crystal, symmetry, system, theory, result
rhombohedral barium titanate, -, -, "an optimally tuned hybrid (PBE-based, with a spin-orbit correction)", calculated optimally tuned hybrid-functional separation between the lowest direct gap and the fundamental gap 0.32 eV
Mg₅SiSb₂, R3̄m, "temperature: 300, bands: hse06, carriers: electrons, doping: 19", "AMSET without the carriers' screening of phonons (r²SCAN's bands fitted to HSE06's, with spin-orbit coupling)", AMSET electron drift mobility at T = 300 K 284 cm² V⁻¹ s⁻¹; AMSET-calculated n-type mobility at 300 K along the axis with the second-highest mobility 300 cm² V⁻¹ s⁻¹; Fröhlich scattering fraction for electrons in the impurity-free crystal at 300 K 96 %; Fröhlich scattering rate for electrons in the pristine material at 300 K 28.5 per ps; AMSET carrier mobility at an n-type doping level of 10¹⁹ cm⁻³ and T = 300 K 190 cm² V⁻¹ s⁻¹; n-type electrical conductivity from AMSET at a carrier density of 10¹⁹ cm⁻³ and T = 300 K 304 S/cm